Simulation summary

[PBEsol ΔSCF on r2SCAN+rVV10 geometries] hydroxyl-covered monoclinic HfO2(-111) with OH densities of 2.3 nm⁻² (terminal) and 2.3 nm⁻² (bridging), C atom (in C9H17HfN2; bonded to H, 2 C and Hf; one of 5 alike) of the adsorbed product of the step O-H* + HfCp(NMe2)3 → O-Hf(C5H5)(NMe2)2* + HNMe2, adsorbate coverage of 0.76 per nm² (remark: its lab check passed, but had no case like this; the product may have lower forms): C 1s BE (vs. E_vac of the adsorbate-free surface, one-point calibration to experiment) = 289.65 eV
[r2SCAN ΔSCF on r2SCAN+rVV10 geometries] α-cristobalite SiO2(101) slab with single (Q3) silanols at a coverage of 4.9 nm⁻², C atom (in C9H17HfN2O3; bonded to 2 H, N and O) of the adsorbed product of the step O-Hf(C5H5)(NMe2)2* + O3 → O-Hf(C5H5)(NMe2)(NMeCH2-OOOH)* (earlier: HfCp(NMe2)3 binds at O-H and loses NMe2 as HNMe2), adsorbate coverage of 0.61 per nm² (remark: its lab check passed, but had no case like this; the product may have lower forms): C 1s BE (vs. E_vac of the adsorbate-free surface, one-point calibration to experiment) = 292.73 eV
[PBEsol ΔSCF on r2SCAN+rVV10 geometries] OH-terminated amorphous Al2O3 (7.2 OH nm⁻²), C atom (in C12H31N4W; bonded to 3 H and N; 0.6 Å above the adsorbate-free surface's top heavy atom; one of 3 alike) of reacted W(NtBu)2(NMe2)2 (turned into C12H31N4W (with H from the slab, on O)), adsorbate coverage of 0.45 per nm² (remark: its lab check passed, but had no case like this; one small patch, and a learned potential made the glass; the surface is metastable, as it has a lower form; other products may be lower): C 1s BE (vs. E_vac of the adsorbate-free surface, one-point calibration to experiment) = 290.53 eV
[RPBE ΔSCF on r2SCAN+rVV10 geometries] O-precovered Ru(0001) (0.25 ML, hcp sites, 2×2), C atom (in C6H5S; bonded to H and 2 C, and to O of the surface) of reacted PhSH (split into C6H5S (on O and Ru) and H (on Ru)), adsorbate coverage of 0.99 per nm² (remark: its lab check passed, but had no case like this; other products may be lower): C 1s binding energy (referenced to the Fermi level, calibrated to one measured line) = 285.61 eV